Simulation summary

At the harmonic transition-state theory on optB88-vdW//rev-vdW-DF2 level, *H2O + *Cl → *HCl + *OH on Rh(111) (remark: the same calculation in rev-vdW-DF2 missed its lab check on barriers; only an estimate, as no saddle converged) shows a log10 of the forward rate constant in s⁻¹ (200 °C, per site at unit coverages) of -1.4, a log10 of the forward rate constant in s⁻¹ (300 °C, per site at unit coverages) of 0.9, a log10 of the forward rate constant in s⁻¹ (400 °C, per site at unit coverages) of 2.6 and a log10 of the backward rate constant in s⁻¹ (300 °C, per site at unit coverages) of 12.0.

At the harmonic transition-state theory on r2SCAN+rVV10//rev-vdW-DF2 level, the reaction CH2C(CH)CH2* + O* → CH2C(C)CH2* + OH* on Mo(111) (remark: the same calculation in rev-vdW-DF2 missed its lab check on barriers) shows a log10 of the forward rate constant in s⁻¹ (200 °C, per site at unit coverages) of 5.2, a log10 of the forward rate constant in s⁻¹ (300 °C, per site at unit coverages) of 6.6, a log10 of the forward rate constant in s⁻¹ (400 °C, per site at unit coverages) of 7.6 and a log10 of the backward rate constant in s⁻¹ (300 °C, per site at unit coverages) of 6.9.

According to harmonic transition-state theory on optB88-vdW//rev-vdW-DF2, cyclo[CCHCHCHCH]* -> cyclo[CCCHCHCH]* + H* on Si-terminated Mo3Si(110) (remark: the same calculation in rev-vdW-DF2 missed its lab check on barriers) has a log10 of the forward rate constant in s⁻¹ (200 °C) of 3.1, a log10 of the forward rate constant in s⁻¹ (300 °C) of 4.9, a log10 of the forward rate constant in s⁻¹ (400 °C) of 6.2 and a log10 of the backward rate constant in s⁻¹ (300 °C, per site at unit coverages) of 8.6.

At the harmonic transition-state theory on optB88-vdW//rev-vdW-DF2 level, the surface reaction AlClI3_ads → AlClI2_ads + I_ads on IrAl(110), Al/Ir termination (remark: the same calculation in rev-vdW-DF2 missed its lab check on barriers; a bond is so stretched that an adsorbate may be little more than its pieces; the saddle has no imaginary mode on a rigid slab; further bonds break past the saddle) shows a log10 of the forward rate constant in s⁻¹ (200 °C) of 12.1, a log10 of the forward rate constant in s⁻¹ (300 °C) of 12.1 and a log10 of the forward rate constant in s⁻¹ (400 °C) of 12.1.

According to harmonic transition-state theory on optB88-vdW//rev-vdW-DF2, Cu(111): cyclo[CH2CH2CH2CH2CH2CH2CH2CH]* → cyclo[CH2CH2CH2CH2CH2CH2CHCH]* + H* (remark: the same calculation in rev-vdW-DF2 missed its lab check on barriers) has a log10 of the forward rate constant in s⁻¹ (200 °C) of 7.8, a log10 of the forward rate constant in s⁻¹ (300 °C) of 8.8, a log10 of the forward rate constant in s⁻¹ (400 °C) of 9.5 and a log10 of the backward rate constant in s⁻¹ (300 °C, per site at unit coverages) of 5.6.

At the harmonic transition-state theory on RPBE//rev-vdW-DF2 level, cyclo[C(CHCH3)CCCHCH]* -> cyclo[C(CHCH2)CCCHCH]* + H* on Si-terminated NiSi2(111) shows a log10 of the forward rate constant in s⁻¹ (200 °C) of 4.7, a log10 of the forward rate constant in s⁻¹ (300 °C) of 6.3, a log10 of the forward rate constant in s⁻¹ (400 °C) of 7.4 and a log10 of the backward rate constant in s⁻¹ (300 °C, per site at unit coverages) of 9.0.

According to harmonic transition-state theory on optB88-vdW//rev-vdW-DF2, CH3NHC* -> CH3NC* + H* on δ-Ni2Si(100) with Ni termination, in the b < a < c setting (remark: the same calculation in rev-vdW-DF2 missed its lab check on barriers) has a log10 of the forward rate constant in s⁻¹ (200 °C) of 4.6, a log10 of the forward rate constant in s⁻¹ (300 °C) of 6.3, a log10 of the forward rate constant in s⁻¹ (400 °C) of 7.5 and a log10 of the backward rate constant in s⁻¹ (300 °C, per site at unit coverages) of 1.4.

At the harmonic transition-state theory on rev-vdW-DF2 level, the surface reaction SiHI2_ads → SiI2_ads + H_ads on CoSi(100), Co/Si termination (remark: this method missed its lab check on barriers) shows a log10 of the forward rate constant in s⁻¹ (200 °C) of 13.0, a log10 of the forward rate constant in s⁻¹ (300 °C) of 13.0, a log10 of the forward rate constant in s⁻¹ (400 °C) of 13.1 and a log10 of the backward rate constant in s⁻¹ (300 °C, per site at unit coverages) of 12.6.

At the harmonic transition-state theory on r2SCAN+rVV10//rev-vdW-DF2 level, the reaction SiH3SiH2* → SiH3* + SiH2* on Si-terminated C54-TiSi2(111) (remark: the same calculation in rev-vdW-DF2 missed its lab check on barriers) shows a log10 of the forward rate constant in s⁻¹ (200 °C) of 10.1, a log10 of the forward rate constant in s⁻¹ (300 °C) of 10.5, a log10 of the forward rate constant in s⁻¹ (400 °C) of 10.8 and a log10 of the backward rate constant in s⁻¹ (300 °C, per site at unit coverages) of 8.9.

According to harmonic transition-state theory on r2SCAN+rVV10//rev-vdW-DF2, the reaction cyclo[C(CH2CH3)CH2CH2CHCH]* → EtCpH* + H* on Si-terminated CoSi2(111) (EtCpH: 1-ethylcyclopentadiene) (remark: the same calculation in rev-vdW-DF2 missed its lab check on barriers) has a log10 of the forward rate constant in s⁻¹ (200 °C) of 5.8, a log10 of the forward rate constant in s⁻¹ (300 °C) of 7.0, a log10 of the forward rate constant in s⁻¹ (400 °C) of 7.9 and a log10 of the backward rate constant in s⁻¹ (300 °C, per site at unit coverages) of 6.6.

According to harmonic transition-state theory on RPBE//rev-vdW-DF2, SiO* + * → O* + Si* on Si-terminated tetragonal MoSi2(112), with * a surface site (remark: the surface itself rearranges) has a log10 of the forward rate constant in s⁻¹ (200 °C) of 2.5, a log10 of the forward rate constant in s⁻¹ (300 °C) of 4.3 and a log10 of the forward rate constant in s⁻¹ (400 °C) of 5.5.

According to harmonic transition-state theory on RPBE//rev-vdW-DF2, dissociation of adsorbed SiClCH2CHCH2 into adsorbed SiCH2CHCH2 and an adsorbed Cl atom on Si-terminated IrSi(011) (axes b < a < c) (remark: the saddle has no imaginary mode on a rigid slab) has a log10 of the forward rate constant in s⁻¹ (200 °C) of 8.6, a log10 of the forward rate constant in s⁻¹ (300 °C) of 9.3, a log10 of the forward rate constant in s⁻¹ (400 °C) of 9.7 and a log10 of the backward rate constant in s⁻¹ (300 °C, per site at unit coverages) of 5.0.